{"compound": "rhombohedral InGa2BSb4", "space_group": "No. 160", "method": "PET-OMat-S (machine-learned potential)", "elastic stiffness coefficient c44 [GPa]": 21.12, "Poisson's ratio from the Hill-averaged bulk and shear moduli": 0.287, "Vickers hardness HV from an empirical formula [GPa]": 3.592, "longitudinal wave speed cL in a polycrystal [km s⁻¹]": 3.817, "S-wave velocity of the polycrystalline material [km s⁻¹]": 2.084, "Debye temperature ΘD from the average sound velocity [K]": 226.6}